formula & space group & case & functional & remark & density of states N(E) averaged over approximately E_F ± 0.4 eV [states/eV per atom] \\
\hline
Sc₆CoAg₂ & Amm2 & Y-on-Sc substitution (Y_Sc) (site 2 of 4), site fraction 1/18 & DFT-r2SCAN & doubtful: the cells may differ in a second way, such as a distortion that only some of them made, so their differences needn't come from the stated change & 1.234 \\
Zr₂Sn & Pnma & neutral antisite Sn on the Zr sublattice (Sn_Zr) (site 2 of 2), 24 atoms per supercell & WC & - & 0.795 \\
Sc3TaNb2C6 & C2/m & neutral Nb-on-Sc antisite (site 2 of 2), 36-atom cell & DFT-HSE06 & - & 0.133 \\
Zr₄ZnGa & P4/mcc & - & DFT-HSE06 & - & 0.885 \\
D024 TiPd₃ & P6₃/mmc & Mg-on-Ti substitution (Mg_Ti) (site 2 of 2), site fraction 1/12 & r2SCAN+SOC & - & 0.245 \\
BaSbAs₂ & C2/m & Bi-on-Sb substitution (Bi_Sb), site fraction 1/8 & DFT-HSE06 & - & 0.047 \\
Ti10Ga6C & P-31m & - & BEEF-vdW & - & 0.950 \\
Y₄SiGeS₂ & I4̄m2 & P-on-Ge substitution (P_Ge), site fraction 1/4 & HSEsol & - & 0.125 \\